Calculated properties

According to harmonic transition-state theory on r²SCAN+rVV10//rev-vdW-DF2, the reaction AlH2(EtCp)* → AlH(EtCp)* + H* on Al-terminated NiAl(100) (remark: the same calculation in rev-vdW-DF2 missed its lab check on barriers) has a reactive sticking coefficient at 300 °C (log10) of 0.0.
At the r2SCAN meta-GGA level, C at a vacancy of Al near Al on Zr's site in Zr₄Al₃ (P6/mmm) (substituting one 2d Zr atom) (remark: another form may be the real one) shows a ΔV_rel, 189-site supercell of -14.4 Å3 and a minimum interatomic distance between the defect atom and Al of 2.20 Å.
At the HSE06 hybrid DFT level, V_O–Ba_Hf in monoclinic HfO₂ (P2₁/c) (O sublattice position coordinated by 3 Hf atoms, mean separation 2.08 Å, total spin magnetization 1 μB (charge state -1), 0 μB (charge state -2)) (remark: the host also self-traps holes; such energies were too low in their lab check) shows an Eem^vert (h⁺ capture, initial q = -2) of 4.21 eV.
According to HSE06 hybrid DFT, Hf on Si's site next to interstitial Cu in alpha-quartz SiO2 (P3221) (charge +2, spin 1/2, about C1 symmetry, nucleus: Cu with 4 O at 1.89 to 2.24 Å, part of the defect and with the most spin) (remark: transition-metal guests' couplings missed their lab check; much of the isotropic part may be the PAW potential's error; the orbital term is left out, and may be large) has a ⁶³Cu isotropic hyperfine constant of -1.76 MHz.
At the ωB97M-V/C-PCM//B3LYP-D4 level, the aqueous cleavage of the Zn-O bond of Zn(OH)(H2O)2-OZn(OH)(H2O)2 (a cluster model of an oxide of In, Ga, Zn or Sn, such as IGZO or ITO) by HBr (3 further explicit waters, etchant at 1 mol/L, its parts already together, a path on which the metal first binds the new group) (remark: this method missed its lab check; includes the metal's uptake of water; the metal may hold too few waters; forms with a further bridge, which can be much lower, were left out) shows a ΔG of the reactant complex vs. separated reactants (25 °C) of -86.1 kJ mol⁻¹, a ΔG of TS1 for Zn-Br bond formation at 25 °C with respect to the separate reactants of -79.1 kJ mol⁻¹ and a relative Gibbs energy ΔG of the intermediate (bond uncleaved, incoming non-water group bound to the metal, 25 °C, separated reactants as zero) of -114.0 kJ mol⁻¹.
At the r²SCAN ΔSCF level, an In atom (with a share of the trapped electrons; neighbours O at 2.12, 2.14, 2.20 and 2.27 Å; nearest metal In at 2.78 Å; 6.19 Å from the defect) at interstitial H (charge -1; as a hydroxyl; nearest metals Ga at 2.3 Å, Ga at 2.5 Å, Ga at 2.5 Å, Ga at 2.6 Å and In at 3.0 Å) in amorphous In-Ga oxide (In:Ga = 1:2) (remark: not checked against measurements; a learned potential made the glass; metals trap two of the electrons, and in HSE06 such forms are almost never as stable as charge +1; includes a lasting rearrangement of the glass; without the cell's charged background, about 0.2 eV higher per unit of positive charge) shows an In 3d core-level shift (CLS) from the mean In binding energy in the pristine film of -0.57 eV.
According to r²SCAN on HSE06 geometries, V_O–Ga_Zr in baddeleyite (ZrO₂) (charge 0, spin 1/2, on the O site with 3 Zr at a mean 2.09 Å, about C1 symmetry, nucleus: Zr with 6 O at 2.04 to 2.28 Å, 3.48 Å from the atom with the most spin) (remark: not checked against measurements; this charge is never the stable one) has a CQ(⁹¹Zr) of -52.9 MHz.
According to rev-vdW-DF2, surface reaction SiH₃CH₃* → CH₃* + SiH₃* over Si-terminated tetragonal MoSi₂(112) pre-covered by 8.1 Cl atoms per square nanometre (slab cell with a surface area of 1.24 nm²) (remark: this method missed its lab check on clean surfaces' barriers; the surface itself rearranges; the layer rearranges into a higher form than its reference, and a lower one may exist; the layer has a lower arrangement that the search missed; may include a further rebuilding of the surface) has an ETS − E(separately adsorbed products) of 1.65 eV.
At the DFT (PBEsol) level, 8-formula-unit perovskite BaZrO₃ supercell with 1 Bi_Ba and 1 K_Ba (minimum-energy configuration among those sampled, fully optimized, Pm symmetry, a ≤ b ≤ c in pseudocubic notation, monodomain, clamped-cell response at 0 K) (remark: the same calculation in r2SCAN+rVV10 missed its lab check; the cell is polar, so this may be a frozen ferroelectric's response) shows an isotropic average of the static dielectric tensor of 44.6, a static relative permittivity along the a axis of 45.8, a static dielectric constant along b of 45.1 and a total (ionic + electronic) dielectric constant in the c direction of 42.8.
At the CCSD(T)//ωB97X-D3(BJ) level, the TiCl₃(CO)⁺ + Cl + 2e⁻ channel in electron ionization of gaseous TiCl₄(CO) (remark: not checked against measurements; some of this molecule's thresholds have a large triples correction) shows a thermochemical threshold at 0 K of 11.37 eV.
At the ωB97M-V/SMD//B3LYP-D4 with no outer waters level, the C₂O₄²⁻ binding step [Ag(C₂O₄)(H₂O)₂]⁻ + C₂O₄²⁻ ⇌ [Ag(C₂O₄)₂]³⁻ + 2 H₂O in water (ligand, in any protonation state: oxalate) (remark: this method missed its lab check; the method's mean absolute error on like measurements is 9.3 log units) shows a log stability constant (log₁₀ K) at 25 °C of 3.5 and a standard molar Gibbs energy of reaction at 25 °C of -19.8 kJ mol⁻¹.
At the r²SCAN-D4/SMD//B3LYP-D4 level, the reaction of SiF₃-SiH₃ with H₂O₂/HF in water (Si-Si bond oxidation, silicon cluster model) (+3 explicit H2O, [preassociated etchant] = 1 M, stepwise oxidation) (remark: this method missed its lab check; the change with temperature is unreliable) shows a log10(k_Eyring/s⁻¹) per bond at 80 °C with 1 mol/L pre-associated etchant of 7.4.